DFT results

According to DFT (r2SCAN), triclinic Cu4Au3Al2 (P-1) has an elastic constant (C24) of 0.2 GPa, an elastic constant (C25) of 11.4 GPa, an elastic constant (C26) of -3.5 GPa, an elastic constant (C34) of -8.8 GPa, an elastic constant (C35) of 3.8 GPa and an elastic constant (C36) of -1.8 GPa. At the r2SCAN+rVV10 level, monoclinic InPSe2S2 (C2) shows an elastic constant (C11) of 34.8 GPa, an elastic constant (C12) of 24.9 GPa, an elastic constant (C13) of 10.3 GPa, an elastic constant (C22) of 36.8 GPa, an elastic constant (C23) of 21.5 GPa and an elastic constant (C33) of 44.7 GPa. At the r2SCAN+rVV10 level, triclinic C20H20N6O8Zn (P-1) shows an elastic constant (C24) of -0.3 GPa, an elastic constant (C25) of 4.6 GPa, an elastic constant (C26) of -3.2 GPa, an elastic constant (C34) of -9.3 GPa, an elastic constant (C35) of 45.0 GPa and an elastic constant (C36) of -7.5 GPa. According to DFT (r2SCAN), tetragonal ordered LaRh2Sn0.5Ge1.5 (P-4m2) has an elastic constant (C11) of 192 GPa, an elastic constant (C12) of 94.8 GPa, an elastic constant (C13) of 116 GPa, an elastic constant (C33) of 183 GPa, an elastic constant (C44) of 53.2 GPa and an elastic constant (C66) of 49.7 GPa.